The recoil ejection of Al from the surface of initially clean Al(110) surface with Cl at a coverage of 6.7 × 10¹⁴ cm⁻² (kick along the outward normal to Al, 7 Al-Al and 2 Al-Cl bonds to the surface, 2.08 Å below the highest atom, 0.90 nm² cell at 0 K) was studied in r2SCAN+rVV10 on r2SCAN geometries (remark: the same calculation in r2SCAN missed its lab check on differences between elements' cohesive energies), where its unrelaxed removal energy of neutral Al (all atoms fixed) equals 4.41 eV.